When LaSH in P6̄m2 (pressure: 9 GPa) is calculated with HSE06 hybrid DFT, the lattice parameter a is 3.884 angstrom, the length of lattice vector c is 3.806 angstrom, the density is 5.743 g/cc, the average nearest-neighbor distance is 2.475 angstrom, the shortest bond length from H to its first coordination sphere is 2.242 angstrom and the maximum first-shell H–neighbour separation r_max is 2.242 angstrom.

We ran DFT-LDA on PtGe in P6₃/mmc and found that its bulk modulus B is 176 GPa.

We ran vdW-DF2 on RhZnTe in F4̄3m (+2.4% (110) biaxial strain) and found that its volume per atom is 22.4 Å3/atom.

We ran r2SCAN meta-GGA on Ag₃Na₂RbP₂ in R3̄m and found that its Hill-averaged shear modulus G_H is 16.18 GPa, its aggregate Young's modulus Y (VRH) is 41.96 GPa, its elastic tensor component C11 is 52.29 GPa, its elastic tensor component C12 is 26.24 GPa and its elastic tensor component C13 is 23.26 GPa.

When AlIn₂TiO₆ in R3 (+2% (0001) biaxial strain) is calculated with DFT-LDA, the near-Fermi-level density of states (DOS, window half-width ≈ 0.2 eV) is 0.447 states/eV per atom, the spin polarisation in the vicinity of the Fermi level is 78.88 % and the maximum local spin moment is 0.492 μ_B.

When In₂PdRh in Fm3̄m is calculated with PET-OMat-S (machine-learned potential), the lowest q = 0 optical phonon frequency ν_opt (minus sign if imaginary) is 90.45 cm-1.

We ran HSE06 hybrid DFT on Nb3CrAl2Ge2 in P3m1 (remark: not the ground state; doubtful) and found that its heat of formation is -0.14 eV per atom.

We ran DFT (PBEsol) on γ-AlTi (+2.25% strain applied along the [110] axis) and found that its volume per atom is 15.9 Å3/atom.

When B19 PtTi is calculated with DFT (PBEsol), the near-Fermi-level density of states (DOS, window half-width ≈ 0.2 eV) is 0.987 states/eV per atom and the average Fermi velocity is 3.420 10⁵ m/s.

When CdMnS₂ in P4̄m2 (constrained to the MnCoS₂ lattice) is calculated with DFT-LDA, the near-Fermi-level density of states (DOS, window half-width ≈ 0.2 eV) is 0.911 states/eV per atom, the average Fermi velocity is 2.298 10⁵ m/s, the spin polarisation in the vicinity of the Fermi level is -30.39 % and the maximum local spin moment is 3.060 μ_B.

When Nb₄Ta₂TiZrGe₄ in Pmm2 is calculated with DFT (PBEsol), the heat of formation is -0.50 eV per atom.

When B11 TiAu in P4/nmm (+3% biaxial strain in the (110) plane, other dimensions held) is calculated with r2SCAN meta-GGA, the calculated VBM–CBM gap is 0.00 eV.

When PtTe₂ in P3̄m1 (+2% biaxial strain in (0001), no Poisson relaxation) is calculated with HSE12s, the near-Fermi-level density of states (DOS, window half-width ≈ 0.2 eV) is 0.335 states/eV per atom and the average Fermi velocity is 4.915 10⁵ m/s.

When GaCdZnLiSe₄ in I4̄ (+2.25% (110) biaxial strain) is calculated with mTASK, the reciprocal of the direction-averaged inverse hole effective mass is 0.502 m0.

We ran r2SCAN meta-GGA on GaPdLaSi in Cmcm and found that its near-Fermi-level density of states (DOS, window half-width ≈ 0.2 eV) is 0.471 states/eV per atom, its Hill-averaged shear modulus G_H is 50.91 GPa, its aggregate Young's modulus Y (VRH) is 130.0 GPa, its Poisson's ratio from the Hill-averaged bulk and shear moduli is 0.277, its longitudinal wave velocity of the polycrystalline aggregate is 4.883 km s⁻¹ and its transverse sound velocity v_t of the polycrystalline aggregate is 2.713 km s⁻¹.

We ran PET-OMat-S (machine-learned potential) on RuMo₃Nb₄ in Pmmm (-1% (001) biaxial strain) and found that its volume per atom is 16.6 Å3/atom.

When ZrRuCoGe in P42/mmc is calculated with MACE-MPA-0 (machine-learned potential), the energy relative to the F4̄3m ordering is 0.768 meV/atom.

We ran PET-OMat-S (machine-learned potential) on Ni₃Mn₂CoMo₆ in P4mm and found that its heat of formation is 0.06 eV per atom.

When Pb₄SSe₂Te in C2/m (-0.75% (001) biaxial strain) is calculated with rev-vdW-DF2 (remark: doubtful: the gap is so narrow that the bands may be inverted), the effective mass of electrons is 0.12 m0.

When Mg6GaAl in P4/mmm is calculated with DFT-LDA, the elastic tensor component C33 is 80.36 GPa, the Poisson's ratio from the Hill-averaged bulk and shear moduli is 0.279, the longitudinal wave velocity of the polycrystalline aggregate is 5.804 km s⁻¹, the transverse sound velocity v_t of the polycrystalline aggregate is 3.211 km s⁻¹ and the Debye temperature derived from elastic moduli is 393.7 K.

When SnAgGe₂Te₄ in P2/m is calculated with PET-OMat-S (machine-learned potential), the lowest q = 0 optical phonon frequency ν_opt (minus sign if imaginary) is -43.82 cm-1.

We ran DFT (PBEsol) on InY₃N₂ in P6₃/mmc and found that its volume per atom is 18.4 Å3/atom.

We ran DFT (PBEsol) on Pb₂BaCs₂Te₄ in C2/m and found that its lattice parameter a is 19.63 angstrom, its cell parameter along the b axis is 4.599 angstrom, its length of lattice vector c is 9.538 angstrom, its density is 5.782 g/cc, its average nearest-neighbor distance is 3.210 angstrom and its lattice angle β of the conventional cell is 117.7 degrees.

When PtRaCl₆ in R3̄m (+1.5% (0001) biaxial strain) is calculated with DFT (PBEsol), the volume per atom is 26.3 Å3/atom.